First-principles data

| compound | functional | remark | activation barrier relative to the adsorbed reactant [eV] |
|---|---|---|---|
| CH* → C* + H* on Ru(0001) | r²SCAN+rVV10//rev-vdW-DF2 | the same calculation in rev-vdW-DF2 missed its lab check | 0.82 |
| the reaction CHCCHCH(C)O* → CHCCH* + CCHO* on Mo(111) | rev-vdW-DF2 | this method missed its lab check | 0.57 |